Simulation summary

| formula | space group | system | functional | remark | result |
|---|---|---|---|---|---|
| ScB3N4 | Imm2, #44 | with the lattice vectors of AlB3N4 | r2SCAN+D3(BJ) | - | mean distance to the nearest neighbour 1.483 Å; mean distance from the Sc site to its 3 nearest neighbours 1.747 Å |
| ordered Cd0.5Zn0.5O | P3m1, #156 | with the lattice vectors of MgZnO2 | DFT-PBE | - | mean distance to the nearest neighbour 1.947 Å; mean distance from the Cd site to its 4 nearest neighbours 2.090 Å |
| cubic NaTaO3 | - | under +1.5% shear between [110] and [001] | DFT (LDA) | - | mean distance to the nearest neighbour 2.122 Å; shortest distance from O to its first shell of neighbours 1.962 Å; longest distance from O to its first shell of neighbours 1.962 Å |
| Cd3S2Se | C2 | - | PBE+D3(BJ) | doubtful | mean distance to the nearest neighbour 2.557 Å; lattice constant a 6.922 Å; lattice constant b 3.974 Å; lattice constant c 9.605 Å; mean distance from the Cd site to its 2 nearest neighbours 2.575 Å |
| La2NiO4 | Fmmm, #69 | under +6.75% shear between [001] and [110] | DFT (r2SCAN) | - | mean distance to the nearest neighbour 2.130 Å; shortest distance from La to its first shell of neighbours 2.335 Å |
| TaMoSe3Te | - | sheet, +1% biaxial strain in its plane | DFT (r2SCAN) | - | mean distance to the nearest neighbour 2.593 Å; height between the outermost atoms 3.500 Å; shortest distance from Se to its first shell of neighbours 2.549 Å; longest distance from Se to its first shell of neighbours 2.603 Å |
| La2ScAlO6 | C2/m, #12 | with the lattice vectors of La2LuAlO6 | DFT (r2SCAN) | - | mean distance to the nearest neighbour 2.064 Å; mean distance from the Sc site to its 6 nearest neighbours 2.124 Å |
| W5MoN6 | Imm2, #44 | +4.5% equibiaxial strain in (001), other strain components zero | DFT (r2SCAN) | - | mean distance to the nearest neighbour 2.172 Å; shortest distance from Mo to its first shell of neighbours 2.330 Å; longest distance from Mo to its first shell of neighbours 2.513 Å |
| Sc3Ga5BAl3N12 | P31m, #157 | -3% equibiaxial strain in (10-10), other strain components zero | DFT (r2SCAN) | - | mean distance to the nearest neighbour 1.836 Å; shortest distance from Ga to its first shell of neighbours 1.870 Å; longest distance from Ga to its first shell of neighbours 2.023 Å |
| SnGeS3Se | P1, #1 | +3% equibiaxial strain in (001), other strain components zero | DFT (r2SCAN) | - | mean distance to the nearest neighbour 2.286 Å; shortest distance from Se to its first shell of neighbours 2.364 Å; longest distance from Se to its first shell of neighbours 2.549 Å |
| Al2CTe | R3m, #160 | under +4.5% shear between [1-100] and [0001] | DFT-PBEsol | - | mean distance to the nearest neighbour 2.141 Å; shortest distance from Al to its first shell of neighbours 1.934 Å; longest distance from Al to its first shell of neighbours 2.112 Å |
| ordered Sc0.25In0.75N | Cm, #8 | with the lattice vectors of In3GaN4 | DFT (LDA) | - | mean distance to the nearest neighbour 2.073 Å; mean distance from the Sc site to its 4 nearest neighbours 2.049 Å |
| rutile WO2 | P42/mnm | on the lattice of IrO2 | DFT (r2SCAN) | - | mean distance to the nearest neighbour 1.928 Å; mean distance from the W site to its 6 nearest neighbours 1.994 Å |
| Co2RhPt | P3m1 | on the lattice of Ru2RhPt | DFT-PBEsol | - | mean distance to the nearest neighbour 2.617 Å; mean distance from the Co site to its 12 nearest neighbours 2.652 Å |
| SrAl2TiO6 | P4/mmm, #123 | with the lattice vectors of SrAl2HfO6 | DFT-PBEsol | - | mean distance to the nearest neighbour 1.968 Å; mean distance from the Ti site to its 12 nearest neighbours 2.481 Å |
| AgBiO3 | R-3, #148 | +3.6% [0001] uniaxial strain, lateral dimensions fixed | DFT (r2SCAN) | - | mean distance to the nearest neighbour 2.176 Å; shortest distance from O to its first shell of neighbours 2.127 Å; longest distance from O to its first shell of neighbours 2.371 Å |